[r2SCAN meta-GGA] TiSnSSe3, ultrathin sheet: density of states within about 0.4 eV of the Fermi energy = 0.203 states/eV per atom
[HSE06 hybrid DFT] Ba2InGa3 in Fmmm, neutral In-on-Ga antisite (site 1 of 2), 24-atom cell: density of states within about 0.4 eV of the Fermi energy = 0.465 states/eV per atom
[r2SCAN meta-GGA] intermetallic Cu2PdSn in Pmn2_1: density of states within about 0.4 eV of the Fermi energy = 0.338 states/eV per atom
[DFT (PBEsol)] calcium lanthanum selenide CaLaSe2 in P4/mmm, potassium substituting for lanthanum, dopant: K, 12.5%: density of states within about 0.4 eV of the Fermi energy = 0.310 states/eV per atom
[HISS] intermetallic Hf6PdCu in C2/m: density of states within about 0.4 eV of the Fermi energy = 0.738 states/eV per atom
[HSE06 hybrid DFT] strontium iron nitride Sr3FeN3 in P6_3/m, neutral iron-site vacancy, supercell of 28 atoms: density of states within about 0.4 eV of the Fermi energy = 0.116 states/eV per atom, total spin moment ms of the cell = 0.000 μ_B, largest local spin magnetic moment μ_spin = 1.889 μ_B
[DFT-LDA] Cu9AlIn2 in Immm: density of states within about 0.4 eV of the Fermi energy = 0.262 states/eV per atom
[HSE06 hybrid DFT] magnesium iridium phosphide MgIrP in Pnma: density of states within about 0.4 eV of the Fermi energy = 0.226 states/eV per atom
[DFT (PBEsol)] intermetallic Ba6Pt2Au in P-31m, neutral gold on the platinum site, supercell of 27 atoms: density of states within about 0.4 eV of the Fermi energy = 0.690 states/eV per atom
[MS-PBEl] ReFe in Pmma: density of states within about 0.4 eV of the Fermi energy = 0.928 states/eV per atom
[DFT (PBEsol)] zirconium germanide Zr5Ge3 in Fmmm, neutral interstitial hydrogen, supercell of 32 atoms: density of states within about 0.4 eV of the Fermi energy = 0.843 states/eV per atom
[HSE06 hybrid DFT] intermetallic Ti3Ta2NbRu6 in P4mm: density of states within about 0.4 eV of the Fermi energy = 0.690 states/eV per atom